Computed values

[DFT-PBEsol] monoclinic Pd₈Au₂Te (C2/m): elastic Debye temperature θ_D = 230.5 K
[MACE-MPA-0 (machine-learned potential)] trigonal Cr₂SbTe₆ (P-31m), (11-20) facet, 3.5 Å film (remark: not the ground state): surface energy per unit area = 0.39 J/m2
[DFT-r2SCAN] orthorhombic Ti₂VGe₆ (C222), neutral missing titanium atom (Va_Ti), 36-atom cell, from the pure elements: energy of formation = 3.23 eV
[v2-sregTM] tau-MnAl (P4/mmm), palladium replacing aluminum (Pd_Al), 1 in 16: density of states N(E) averaged over approximately E_F ± 0.4 eV = 0.578 states/eV per atom, spin polarization near the Fermi level = -37.53 %, net μ_spin per cell = 40.91 Bohr magnetons, maximum atom-resolved spin moment = 2.636 Bohr magnetons
[r2SCAN+SOC] cubic Ti₅Rh₃ (Im-3m), neutral missing rhodium atom (V_Rh), 32-atom cell, Rh-rich (remark: doubtful: it includes the strain energy of another functional's geometry): energy of formation = 2.88 eV
[DFT-r2SCAN] CrZrCN (R3m), (11-20) surface, 7.9 Å film (remark: not the ground state): net magnetic moment μ = 0.31 μB/atom
[DFT-PBEsol] tetragonal Hf₄NbC₅ (I4/m), (100) facet, 10.8 Å film: density of states N(E) averaged over approximately E_F ± 0.2 eV = 0.185 states/eV per atom
[DFT-PBEsol] hexagonal CoNiAs (P-62m), (10-10) facet, 5.2 Å film: density of states N(E) averaged over approximately E_F ± 0.2 eV = 1.027 states/eV per atom
[HSEsol] hexagonal BaIrGa₂ (P6₃/mmc), neutral hydrogen in an interstitial position (Hᵢ), 32-atom cell: density of states N(E) averaged over approximately E_F ± 0.4 eV = 0.521 states/eV per atom
[r2SCAN+D3(BJ)] monoclinic PdCuBr₆ (C2/m), nanosheet, 2 layers: valence band maximum below the vacuum level = 6.56 eV
[DFT-PBEsol] monoclinic In₄GaAl₃P₈ (Cm), neutral missing indium atom (V_In) (site 3 of 3), 32-atom cell (remark: doubtful: the moment doesn't fit the electron count, so bands are partly filled on this k-mesh): net μ_spin per cell = 0.549 Bohr magnetons, maximum atom-resolved spin moment = 0.053 Bohr magnetons
[M06-SX] monoclinic ZnN₆ (C2): calculated max. energy gap near E_F = 5.505 eV, calculated energy gap between occupied and unoccupied states = 5.505 eV